{"compound": "K2MoO4", "space_group": "C2/m", "method": "r2SCAN", "average distance from Mo to its 4 nearest neighbors [Å]": 1.774}